Computed values

## OH-covered Cu2O(100) (5.6 bridging OH per nm²), a model for native Cu oxide, bis(cyclopentadienyl)ruthenium adsorbed, surface cell area 1.43 nm²
transition-state theory on r²SCAN+rVV10 results
remark: not checked against measurements
Arrhenius desorption activation energy of the intact molecule at 250 °C: 0.79 eV
log10 of the desorption prefactor of the molecularly adsorbed species in s⁻¹ at 250 °C: 16.3
log10 of the first-order rate constant for molecular desorption in s⁻¹ at 150 °C: 6.9
log10 of the first-order rate constant for molecular desorption in s⁻¹ at 250 °C: 8.7
log10 of the first-order rate constant for molecular desorption in s⁻¹ at 350 °C: 9.9
log10 of the first-order rate constant for molecular desorption in s⁻¹ at 450 °C: 10.8

## isolated system of one neutral boron atom and one neutral gallium atom, lowest electronic state located, positive if the negative end points away from Ga
scalar-relativistic r²SCAN results
μ(R = 0.1 Å): -0.69 D
μ(R = 0.125 Å): -0.33 D
μ(R = 0.15 Å): -0.13 D
μ(R = 0.2 Å): -0.17 D
μ(R = 0.25 Å): -0.42 D
μ(R = 0.3 Å): -0.71 D